{"formula": "interstitial Li near the interface of amorphous HfO2 on amorphous InGaZn4O7", "case": "1.6 Å into the amorphous InGaZn4O7 from interface 2, bonded to 4 O + 1 Zn at charge +1", "xc": "TASK", "remark": "one site in one model; shallow levels aren't counted; includes a wider rearrangement of the stack", "thermodynamically stable charge state for all Fermi levels in the gap of amorphous InGaZn₄O₇ [e]": 1}
{"formula": "sinoite (disilicon dinitride oxide)", "case": "substitutional fluorine impurity at the oxygen site complexed with a substitutional phosphorus impurity at the silicon site (FO–PSi), in its lowest form at each charge", "xc": "DFT-r2SCAN", "remark": "not checked against measurements", "charge-state +1 relaxation volume, Fermi level pinned to the valence band edge [Å^3]": 3.1, "ΔV_rel (q = +1, EF = EC) [Å^3]": 13.7}
{"formula": "the aqueous cleavage of the Si-Cl bond of Si(SiH3)3-Cl (a cluster model of silicon after a halogen's etch) by OH⁻", "case": "no further explicit waters, etchant at 1 mol/L, direct path with no adduct", "xc": "PBE0-D3(BJ)/SMD//B3LYP-D4", "remark": "this method missed its lab check; the change with temperature is unreliable; rough, as its top isn't a saddle; with so few waters the barrier may be far off", "log10 of the Eyring rate constant per bond (s⁻¹) at 80 °C and 1 M etchant": 8.4}
{"formula": "the gas-phase ligand exchange Sc(acac)3 + AlH3 → ScH(acac)2 + AlH2(acac)", "case": "acac: acetylacetonate", "xc": "r2SCAN-D4 on a saddle from the learned potential OrbMol-v2", "remark": "not checked against measurements; DFT didn't confirm this saddle", "singlet transition-state energy without ZPE relative to the free reactants [kJ/mol]": -32.8}